| crystal | space group | experimental value | theory | computed minimum vertical gap between the valence and conduction bands [eV] |
|---|---|---|---|---|
| Mn9O8Cl2 | C2/m | - | r2SCAN+U | 2.48 |
| CdTlSbTe3 | Cc | - | hybrid DFT (HSE06) | 1.20 |
| Fe2K3Cl9 | C2 | - | r2SCAN+U+rVV10 | 2.17 |
| Ag2Se (silver selenide) | Cmcm | Ag2Se (β, orthorhombic, P212121): band gap = 0.15 eV (bulk) | hybrid DFT (HSE06) | 1.60 |
| MnRb2Te2 | Ibam | - | hybrid DFT (HSE06) | 3.20 |
| NH4Sn2I5 | I222 | - | hybrid DFT (HSE06) | 1.05 |
| H2SeO2Cl2 | P1 | - | r2SCAN+D4 | 2.56 |
| BaB2Se4 | I4/m | - | hybrid DFT (HSE06) | 3.28 |